When BaAg8Te6 in R-3 is calculated with DFT (PBEsol), the lattice constant a is 7.535 angstrom and the c is 24.86 angstrom.
When In2Al2P3As in Fmm2 is calculated with DFT (r2SCAN), the lattice constant a is 8.085 angstrom, the b-axis length is 8.119 angstrom and the c is 11.48 angstrom.
We ran DFT (PBEsol) on a slab model of the (10-10) surface of Bi1 Ca1 (about 13 Å thick) and found that its lattice constant a is 4.846 angstrom, its b-axis length is 6.633 angstrom, its average distance from each atom to its closest neighbor is 3.187 angstrom and its thickness excluding van der Waals radii is 10.45 angstrom.
We ran DFT (r2SCAN) on a Ru atom occupying a Fe lattice site in Fe1 O6 Sc2 Sr1 in R-3, no. 148 (1 in 4) and found that its lattice constant a is 5.651 angstrom, its c is 14.17 angstrom, its average distance from the impurity site to the 6 nearest atoms is 1.958 angstrom and its relative change in mean atomic volume is 1.719 %.
When Pb substituting for Al (12-fold site) in CaRhAl5 in P4/mmm (1 in 20) is calculated with DFT (r2SCAN), the lattice constant a is 4.315 angstrom, the c is 6.932 angstrom, the average distance from the impurity site to the 12 nearest atoms is 3.122 angstrom and the relative change in mean atomic volume is 1.833 %.
We ran DFT (PBEsol) on an As atom occupying a P lattice site in Eu1 Li1 P1 Se4 in Ama2, no. 40 (16.7% As) and found that its lattice constant a is 9.663 angstrom, its b-axis length is 9.725 angstrom, its c is 7.244 angstrom and its relative change in mean atomic volume is 0.570 %.
When a Si atom occupying an As lattice site in As1 F1 O1 in Pna2_1, no. 33 (1 in 8) is calculated with HSE06+D3, the lattice constant a is 6.222 angstrom, the b-axis length is 7.784 angstrom, the c is 4.568 angstrom, the average distance from the impurity site to the 3 nearest atoms is 1.626 angstrom and the relative change in mean atomic volume is 0.646 %.
When a Hf atom occupying a Ta lattice site in Pd1 Se6 Ta2 in C2/m, no. 12 (1 in 6) is calculated with r²SCAN+D3(BJ), the lattice constant a is 12.55 angstrom, the b-axis length is 3.402 angstrom, the c is 10.52 angstrom, the average distance from the impurity site to the 7 nearest atoms is 2.695 angstrom and the relative change in mean atomic volume is 0.943 %.
We ran hybrid DFT (HSE06) on RbNbCl6 in R-3m and found that its lattice constant a is 10.01 angstrom and its c is 8.743 angstrom.
We ran HSE06+D3 on As1 I1 Te1 in P2_1/m, no. 11 and found that its lattice constant a is 7.024 angstrom, its b-axis length is 4.031 angstrom, its c is 7.048 angstrom, its calculated density is 5.486 g/cm^3, its average distance from each atom to its closest neighbor is 2.800 angstrom and its interaxial angle β in the conventional cell is 92.03 deg.
When a S atom occupying an As lattice site in As1 Ga4 N1 P2 in Pmm2, no. 25 (1 in 4) is calculated with DFT (r2SCAN), the lattice constant a is 3.714 angstrom, the b-axis length is 3.741 angstrom, the c is 10.49 angstrom, the average distance from the impurity site to the 4 nearest atoms is 2.415 angstrom and the relative change in mean atomic volume is -0.147 %.
We ran DFT (r2SCAN) on La3 O12 Sr1 Ti4 in Pmm2, no. 25 and found that its lattice constant a is 5.553 angstrom, its b-axis length is 7.822 angstrom and its c is 5.593 angstrom.
We ran DFT (r2SCAN) on C3 Hf2 Mo2 in P-1, no. 2 and found that its lattice constant a is 3.181 angstrom, its b-axis length is 5.428 angstrom and its c is 5.581 angstrom.
We ran DFT (PBEsol) on a P atom occupying a Si lattice site (site 6 of 6) in Ge3 Si6 Sn1 in R3m, no. 160 (1 in 42) and found that its lattice constant a is 3.979 angstrom, its c is 48.44 angstrom, its average distance from the impurity site to the 4 nearest atoms is 2.373 angstrom and its relative change in mean atomic volume is -0.297 %.
When Pt substituting for Au in Sc4AuCu2Ga in R-3m (1 in 4) is calculated with DFT (r2SCAN), the lattice constant a is 4.660 angstrom, the c is 22.89 angstrom, the average distance from the impurity site to the 8 nearest atoms is 2.811 angstrom and the relative change in mean atomic volume is -0.622 %.
When Sc6PtCu5 in Cmmm is calculated with DFT (r2SCAN), the lattice constant a is 4.578 angstrom, the b-axis length is 13.78 angstrom and the c is 6.494 angstrom.